First-principles data

At the r2SCAN+rVV10 level, vacancy-compensated B-doped ZrO$_{2}$ in the antipolar Pbca structure, 6.25% B on cation sites, 1.56% V_O on O sites (stress-free, one quasi-random Zr30B2O63 cell) (remark: not checked against measurements) shows a min(a$_{pc}$, b$_{pc}$, c$_{pc}$) of 5.063 Å, an intermediate pseudocubic lattice parameter of 5.068 Å and a largest of the three pseudocubic cell lengths of 5.242 Å.
According to HSE06, the F–N complex ($\mathrm{F_{O}}$–$\mathrm{N_{O}}$) in bixbyite In$_{2}$O$_{3}$ [Ia$\bar{3}$, no. 206] (charge +1, spin 1/2, about C1 symmetry, nucleus: In with 5 O at 2.17 to 2.21 Å and 1 N at 2.21 Å, 2.21 Å from the atom with the most spin) (remark: the isotropic part lacks core polarization) has a ¹¹⁵In HFC tensor principal value closest to zero of -150 MHz, a principal ¹¹⁵In hyperfine coupling constant of intermediate magnitude of -155 MHz and a largest-magnitude principal value of the ¹¹⁵In hyperfine tensor of -159 MHz.
According to LAK on r2SCAN geometries, an O atom (bonded to 2 In and 1 Ga at 1.87 to 2.16 Å) in amorphous 3:1:1 indium-gallium-zinc oxide (defect-free, quenched sample 4) (remark: such values missed their lab check; a learned potential made the glass; the sign means little, as η is near 1) has a nuclear quadrupole coupling constant C_Q of ¹⁷O of 3.24 MHz.
At the harmonic transition-state theory on r2SCAN+rVV10//rev-vdW-DF2 level, surface decomposition of TaCl$_{4}$* to TaCl$_{3}$* + Cl* on the Al termination of Al$_{3}$Ta(110) (remark: the same calculation in rev-vdW-DF2 missed its lab check on barriers) shows a log₁₀(k_−1/s⁻¹), reverse step, per site with θ = 1 for each reacting adsorbate, T = 300 °C of 8.7.
According to RPBE//r2SCAN+rVV10, the reaction SiH2Cl* + H* → SiH2* + HCl(g) (elimination from an adsorbed fragment; the group's Cl leaves with the other site's H, and its Si atom bonds to that site) at two neighbouring rebonded atoms at a step's foot (Si-SiH2Cl and Si-H) on otherwise H-covered Si(001)-2×1 with rebonded SB steps (4.73 nm² cell) (remark: not checked against measurements) has an overall reaction energy, products separated of 1.64 eV, a reaction energy with products still adsorbed of 1.76 eV and an energy needed to release the adsorbed product into the gas phase of -0.12 eV.
According to r2SCAN+rVV10//rev-vdW-DF2, the reaction AlH2(iPr-amd)* → AlH(iPr-amd)* + H* on Co(0001) (iPr-amd: N,N'-diisopropylacetamidinate) (remark: the same calculation in rev-vdW-DF2 missed its lab check; its magnetic state may differ from rev-vdW-DF2's; the top lies below the separated reactants or products) has a reaction barrier measured from the adsorbed reactant of 0.02 eV and a saddle-point energy with respect to the gaseous reactant of -2.35 eV.
At the HSE06 level, oxygen vacancy with incorporated hydrogen near the interface between amorphous HfO$_{2}$ and the amorphous InGaZn$_{4}$O$_{7}$ beneath it (0.2 Å into the amorphous HfO2 from interface 1) (remark: one site in one model; one charge is only metastable; the passivant doesn't stay bonded at the defect; includes a wider rearrangement of the stack; this method missed its lab check) shows an E$_{t}$ − E$_{v}$ (+3/+1), a-InGaZn$_{4}$O$_{7}$ of 3.40 eV.
At the r2SCAN level, an O atom (neighbours Ga at 1.85 Å (which has 4 O), Ga at 1.87 Å (5 O), Zn at 2.08 Å (4 O)) in amorphous gallium-zinc oxide (5:1 Ga:Zn) (defect-free, quenched sample 2) (remark: not checked against measurements; a learned potential made the glass) shows an initial-state O 1s core-level binding energy shift relative to the O average in the defect-free film of 0.07 eV.
According to r2SCAN, a Ga atom (bonded to 5 O; to 4 O without the defect; 3.90 Å from the defect) at an O vacancy holding one H (charge +1; as H on metal; the missing O was bonded to 3 Ga; nearest metals Ga at 1.7 Å, Ga at 2.0 Å, Ga at 2.2 Å, Ga at 3.5 Å and Ga at 3.5 Å) in amorphous 1:3:2 indium-gallium-zinc oxide (remark: not checked against measurements; a learned potential made the glass; without the cell's charged background, about 0.2 eV higher per unit of positive charge; with the core hole its sign may differ) has an initial-state Ga 1s core-level binding energy shift relative to the Ga average in the defect-free film of 0.54 eV and an initial-state Ga 1s core-level shift (CLS) from the same atom's binding energy in the pristine structure of 0.55 eV.
At the LC-ωPBE-D3(BJ)/SMD//B3LYP-D4 level, the wet-etch step in which aqueous Cl⁻ breaks the Ti-O bond of the TiO$_{2}$ cluster model Ti(OH)$_{3}$-OTi(OH)$_{3}$ (3 further explicit waters, etchant at 1 mol/L, an alternative to the lowest path found, a path on which the metal first binds the new group) (remark: this method missed its lab check; the metal has fewer neighbors than in many solids, so may react far more easily than its film; the metal may hold too few waters; ωB97M-V's barriers on metals are below measured ones; forms with a further bridge, which can be much lower, were left out) shows an overall free-energy barrier ΔG‡ (25 °C, largest climb from the reactants or any earlier minimum) of 60.2 kJ/mol.
At the HSE06 level, polar orthorhombic (Pca21) HfO2 with Sc on 6.25% of the cation sites and compensating vacancies on 1.56% of the O sites (stress-free, one quasi-random Hf30Sc2O63 cell) (remark: not checked against measurements) shows a theoretical band gap E$_{g}$ (counting any defect levels) of 5.2 eV.
At the LDA level, wz-AlN:Ca,Ti with 16.7% Ca and 16.7% Ti as percentages of all cation sites ((0001) film at +3% biaxial strain, one quasi-random Al32Ca8Ti8N48 cell, single domain) (remark: not checked against measurements) shows an e33 of 2.60 C m⁻², an e31 of -0.45 C m⁻², an e15 of -0.15 C m⁻² and a piezoelectric stress constant e$_{31}$,f of a clamped thin film of -2.25 C m⁻².
According to r2SCAN+rVV10, a shorted capacitor of polar (Pca21) HfO2 (001) between V-ended VN(111) electrodes (8 cation planes thick, rock-salt VN strained to fit the film, abrupt single-domain model, polarization counted from cubic fluorite) (remark: not checked against measurements) has an out-of-plane E-field in the film (negative if depolarizing) of 1.9 MV/cm.
According to PBEsol on r2SCAN geometries, Au impurity in Ti$_{5}$Si$_{3}$ [P6$_{3}$/mcm, no. 193] (rich limits set by the pure elements or spontaneous vacancies, ignoring other compounds) (remark: not checked against measurements) has a Q$_{int}$ (equilibrium, Ti-rich, from the most stable site) of 2.33 eV and a Q$_{int}$ (equilibrium, Si-rich, from the most stable site) of 1.88 eV.
At the rev-vdW-DF2 level, aniline adsorbed on bare β-Mo2N(001) (coverage 0.69 per nm², intact) (remark: the same calculation in r2SCAN+rVV10 missed its lab check; the surface is metastable, as it has a lower form) shows an E$_{slab}$+ads − E$_{slab}$ − E$_{ads}$,free of -2.37 eV.
According to r2SCAN+rVV10, Zr-doped SrTiO$_{3}$ perovskite (1 Zr replacing Ti per 4 f.u.) ((001) film clamped to the lattice of LaNiO3, space group P4, pseudocubic axes a ≤ b) (remark: not checked against measurements; for one orientation of the dopants; omits the quantum motion that keeps real SrTiO3 non-polar; includes local shifts around the defects) has an average polar shift of Ti in the a direction of 0.000 Å, a b component of the average Ti polar displacement of 0.000 Å and an average Ti polar off-centering along c of 0.136 Å.